{"compound": "CoNi3Cu4", "space_group": "P-4m2", "method": "optB88-vdW", "electronic DOS in a window of about ±0.4 eV centered on the Fermi energy [states/eV per atom]": 1.069, "spin polarization near the Fermi level [%]": -54.94, "highest spin moment of any atom [μB]": 1.544}
{"compound": "ScAl2B6", "space_group": "P6/mmm", "system": "neutral boron vacancy (V_B), 54-atom host supercell", "method": "HSE06 hybrid DFT", "electronic DOS in a window of about ±0.4 eV centered on the Fermi energy [states/eV per atom]": 0.149}
{"compound": "Ag3TeS3", "space_group": "P21/m", "method": "DFT (PBEsol)", "electronic DOS in a window of about ±0.4 eV centered on the Fermi energy [states/eV per atom]": 0.237}
{"compound": "CoAl3", "space_group": "P-1", "method": "BLYP", "electronic DOS in a window of about ±0.4 eV centered on the Fermi energy [states/eV per atom]": 0.273}
{"compound": "La2Fe2Al2C", "space_group": "C2/m", "method": "r2SCAN meta-GGA", "electronic DOS in a window of about ±0.4 eV centered on the Fermi energy [states/eV per atom]": 0.706}
{"compound": "KRb2Pb2Cl8", "space_group": "P-1", "method": "TM", "remark": "doubtful: the average over energy may be far from the value at the Fermi level itself, and can even change the other way", "electronic DOS in a window of about ±0.4 eV centered on the Fermi energy [states/eV per atom]": 0.286}
{"compound": "Hf5Zr2C7", "space_group": "I4/mmm", "system": "nitrogen replacing carbon (N_C) (next to 2 Hf and 4 Zr), dopant: N, 7.14%", "method": "HISS", "electronic DOS in a window of about ±0.4 eV centered on the Fermi energy [states/eV per atom]": 0.088}
{"compound": "Rh2PdCu9", "space_group": "P4/mmm", "method": "DFT (PBEsol)", "electronic DOS in a window of about ±0.4 eV centered on the Fermi energy [states/eV per atom]": 0.729}
{"compound": "TiWNi2Si2", "space_group": "P21/m", "system": "manganese replacing nickel (Mn_Ni) (site 2 of 2), 1 out of 8", "method": "HSE06 hybrid DFT", "electronic DOS in a window of about ±0.4 eV centered on the Fermi energy [states/eV per atom]": 0.373}
{"compound": "Ta2RuCoSi2", "space_group": "R-3m", "system": "neutral silicon vacancy (V_Si), 24-atom host supercell", "method": "r²SCAN+SOC", "electronic DOS in a window of about ±0.4 eV centered on the Fermi energy [states/eV per atom]": 0.585}
{"compound": "Sc4Ga3Ge", "space_group": "Pmm2", "system": "neutral germanium on the scandium site (Ge_Sc) (next to 6 Ga and 1 Ge), 32-atom host supercell", "method": "SOGGA11", "electronic DOS in a window of about ±0.4 eV centered on the Fermi energy [states/eV per atom]": 0.678}
{"compound": "ScAuGa", "space_group": "P-62m", "system": "zinc replacing gallium (Zn_Ga), dopant: Zn, 16.7%", "method": "r²SCAN+SOC", "remark": "doubtful", "electronic DOS in a window of about ±0.4 eV centered on the Fermi energy [states/eV per atom]": 0.324}
{"compound": "Au12Cu3Zn", "space_group": "P4/mmm", "system": "neutral Cu vacancy (site 2 of 2), 32-atom cell", "method": "r2SCAN meta-GGA", "electronic DOS in a window of about ±0.4 eV centered on the Fermi energy [states/eV per atom]": 0.280}
{"compound": "TaRhCo2", "space_group": "P4/mmm", "system": "Ni substituting for Rh, 25% Ni", "method": "TPSS", "remark": "doubtful: the average over energy may be far from the value at the Fermi level itself, and can even change the other way", "electronic DOS in a window of about ±0.4 eV centered on the Fermi energy [states/eV per atom]": 0.889}
{"compound": "Ru2PtCuAl2", "space_group": "P4/mmm", "system": "silver replacing platinum (Ag_Pt), 1 out of 4", "method": "HSE06 hybrid DFT", "electronic DOS in a window of about ±0.4 eV centered on the Fermi energy [states/eV per atom]": 0.593}
{"compound": "HfAuCu4", "space_group": "F-43m", "system": "neutral gold vacancy (V_Au), 24-atom host supercell", "method": "HISS", "electronic DOS in a window of about ±0.4 eV centered on the Fermi energy [states/eV per atom]": 0.348}